Crystal	Space group	Theory	Result
TaPd2Pt8	C2/m	r2SCAN	shortest Ta–Pt bond length 2.71 angstrom; nearest-neighbour Pt–Pt distance 2.74 angstrom; shortest Pd–Pt bond length 2.77 angstrom
poitevinite (CuSO4·H2O)	-	r²SCAN+U+rVV10	shortest H–O bond length 0.98 angstrom; shortest S–O bond length 1.46 angstrom; shortest Cu–O bond length 1.94 angstrom
LaRuRhGa2	I-4m2, tetragonal	r2SCAN	shortest Rh–Ga bond length 2.47 angstrom; shortest Ru–Ga bond length 2.47 angstrom; shortest La–Ru bond length 3.27 angstrom
monoclinic Na2Co2TeO6	-	r²SCAN+U	shortest Te–O bond length 1.94 angstrom; shortest Co–O bond length 2.10 angstrom; shortest Na–O bond length 2.40 angstrom
C10H10N2O3	P-1, triclinic	r²SCAN+rVV10	shortest H–O bond length 0.98 angstrom; shortest H–N bond length 1.02 angstrom; shortest C–H bond length 1.08 angstrom; shortest C–O bond length 1.25 angstrom; shortest C–N bond length 1.33 angstrom; nearest-neighbour C–C distance 1.37 angstrom
C18H14CuN8O8S2	P-1, triclinic	r²SCAN+rVV10	shortest N–H bond length 1.03 angstrom; shortest C–H bond length 1.08 angstrom; shortest C–O bond length 1.23 angstrom; shortest C–N bond length 1.32 angstrom; shortest C–S bond length 1.72 angstrom; shortest Cu–N bond length 1.95 angstrom
LaAu10Bi	Pmmm	r2SCAN	nearest-neighbour Au–Au distance 2.74 angstrom; shortest Au–Bi bond length 3.16 angstrom; shortest La–Au bond length 3.26 angstrom
CeCoOs	Imma, orthorhombic	r2SCAN	nearest-neighbour Co–Co distance 2.58 angstrom; nearest-neighbour Os–Os distance 2.58 angstrom; shortest Ce–Co bond length 3.03 angstrom
Li4PtHgGe2	P-4m2	r2SCAN	shortest Li–Ge bond length 2.58 angstrom; shortest Pt–Ge bond length 2.58 angstrom; nearest-neighbour Li–Li distance 2.63 angstrom; shortest Li–Hg bond length 2.75 angstrom
La4RuAu	C2/c	r2SCAN	shortest La–Ru bond length 2.80 angstrom; shortest La–Au bond length 3.08 angstrom
LaNi2SbN	Cmcm	r2SCAN	shortest Ni–N bond length 1.89 angstrom; shortest Ni–Sb bond length 2.55 angstrom; shortest La–N bond length 2.63 angstrom
HfTi3P	Pnma, orthorhombic	r2SCAN	shortest Ti–P bond length 2.53 angstrom; shortest Hf–P bond length 2.72 angstrom